With rigid-ion Morse (force field), we obtain for rhombohedral barium metatitanate (+1% biaxial strain in the (0001) plane) (remark: doubtful) an energy difference ΔE with respect to the unstrained lattice of 2.912 meV per atom and a mean in-plane stress σ_∥ (positive = tensile) of 3.590 GPa. Calculations on hexagonal diamond elemental silicon (P63/mmc) (+1.6% uniaxial strain along [11-20]) with rSCAN yield an energy difference ΔE with respect to the unstrained lattice of 2.848 meV per atom and a longitudinal stress in uniaxial tension (+) or compression (−) of 2.826 GPa. Calculations on the gallium aluminum nitride GaAlN2 (P4/mmm) (-0.75% uniaxial strain along [110]) with PET-OMat-S (machine-learned potential) yield an energy difference ΔE with respect to the unstrained lattice of 0.397 meV per atom and a longitudinal stress in uniaxial tension (+) or compression (−) of -1.892 GPa. Calculations on the scandium indium nitride Sc2InN3 (I4/mmm) (+0.75% biaxial strain in the (001) plane) with PET-OMat-S (machine-learned potential) yield an energy difference ΔE with respect to the unstrained lattice of 1.363 meV per atom and a mean in-plane stress σ_∥ (positive = tensile) of 2.371 GPa.